ZrTi2Pt4Sb4 (#121) by DFT (r2SCAN) -> per-atom electron population of the occupied Sb(5s) states 1.6, centroid of the occupied Sb 5s PDOS (E_VBM = 0) -9.63 eV, per-atom electron population of the occupied Sb(5p) states 3.6, centroid of the occupied Sb 5p PDOS (E_VBM = 0) -3.17 eV